Computed values

According to EAM (force field), Ag (Fm-3m) (-1.5% biaxial strain in the (110) plane) has an energy relative to the unstrained cell of 4.327 meV/atom and a mean in-plane stress, positive in tension of -2.727 GPa.

At the DFT-r2SCAN level, H6InGaN2F6 (Cm) (biaxial ε∥ = +2%, (001) plane) shows an energy relative to the unstrained cell of 0.890 meV/atom and a mean in-plane stress, positive in tension of 1.139 GPa.

At the DFT-r2SCAN level, Ba4SnGeBi4 (Cm) (+2.4% biaxial strain in the (010) plane, other dimensions held) shows an energy relative to the unstrained cell of 8.057 meV/atom and a mean in-plane stress, positive in tension of 1.435 GPa.

At the rVV10 level, COS (R3m) (biaxial ε∥ = -1%, (10-10) plane) shows an energy relative to the unstrained cell of 0.332 meV/atom and a mean in-plane stress, positive in tension of -0.268 GPa.